Computed values

| Crystal | Case | Method | Remark | Result |
|---|---|---|---|---|
| OH-terminated α-cristobalite SiO2(101) with 4.9 OH nm⁻² as single silanols | reaction Al-O-H* + ZrCl4 → Al-O-ZrCl3* + HCl (next cycle's ligand exchange; following O-H* + AlMe3 → O-AlMe2* + CH4 and then O-AlMe2* + H2O → O-AlMe(OH)* + CH4 and then O-AlMe(OH)* + H2O → O-Al(OH)2* + CH4; the grafted Al is bonded to one O and one OH of the surface), in-plane supercell area of 1.63 nm² | HSE06-D3(BJ)//r2SCAN+rVV10 | r2SCAN+rVV10 missed its lab check on barriers; the starting surface has a lower form | activation energy from the adsorbed state 1.04 eV; barrier height measured from the separated reactants -0.76 eV; ΔE‡_rev (adsorbed products → TS) 0.24 eV; overall barrier for reaction and desorption, taken as the largest uphill energy difference from any earlier to any later state 1.19 eV |
| Ge(111) with a monolayer of H (one on each outermost Ge atom) | etch step (*Ge)SiBr3 + HF(g) → *GeH + SiBr3F(g) (HF breaking the last Si-Ge back bond), simulation cell of 1.25 nm² | r2SCAN+rVV10 | this method missed its lab check on barriers | activation energy from the adsorbed state 1.84 eV; energy of the transition state with respect to the infinitely separated reactants 1.60 eV; ΔE‡_rev (adsorbed products → TS) 2.61 eV |
| β-Si3N4(0001) with 6.0 NH2 and 6.0 NH per nm² | reaction Ta-N-H* + Si2Cl6 → Ta-N-Si(SiCl3)Cl2* + HCl (next cycle's ligand exchange; following N-H* + TaCl5 → N-TaCl4* + HCl and then N-TaCl4* + NH3 → N-TaCl3(NH2)* + HCl and then N-TaCl3(NH2)* + NH3 → N-TaCl2(NH2)2* + HCl and then N-TaCl2(NH2)2* + NH3 → N-TaCl(NH2)3* + HCl and then N-TaCl(NH2)3* + NH3 → N-Ta(NH2)4* + HCl; the grafted Ta is bonded to one NH of the surface; SiCl3 = trichlorosilyl), 1.50 nm² cell | r2SCAN+rVV10 | this method missed its lab check on barriers; a higher saddle may lie on the way | activation energy from the adsorbed state 1.12 eV; barrier height measured from the separated reactants -0.46 eV |
| H-covered Si0.5Ge0.5(100) surface (2×1, 1 H on each dimer atom) | etch step (*Ge)(*Si)(*SiH)Ge(OH) + H2O(g) + H2O(g) → (*Ge)(*SiH)Ge(OH)2 + *SiH + H2O(g) (H2O breaking the Ge-Si back bond, with a second H2O as the proton's relay), bond cleavage at the Ge initially bound to O (1.81 Å), Si (2.40 Å), Si (2.48 Å) and Ge (2.45 Å), the broken bond being 2.40 Å long, 1.22 nm² cell | HSE06-D3(BJ)//r2SCAN+rVV10 with a ωB97M-V cluster correction | r2SCAN+rVV10 missed its lab check on barriers; one random arrangement of the alloy | activation energy from the adsorbed state 2.33 eV; energy of the transition state with respect to the infinitely separated reactants 1.41 eV; ΔE‡_rev (adsorbed products → TS) 1.57 eV |
| m-HfO2(-111) surface with mixed hydroxylation, 2.3 bridging and 2.3 terminal OH per nm² | reaction O-H* + CoCp2 → O-Co(C5H5)* + CpH (first ligand exchange), A = 1.31 nm² per surface cell | RPBE//r2SCAN+rVV10 | r2SCAN+rVV10 missed its lab check on barriers; a higher saddle may lie on the way; a spin crossing wasn't calculated; the barrier may be largely the molecule's release from another site | activation energy from the adsorbed state 1.59 eV; ETS − E(separated reactants) 1.86 eV; ΔE‡_rev (adsorbed products) 0.56 eV; energetic span of the reaction path, desorption included (largest rise from any state to a later one) 1.86 eV |